GaSrH5(001) (space group No. 62), outermost layer Sr, subsurface 2 H, from the bulk band edges; DFT-HSE06; ionization energy 5.10 eV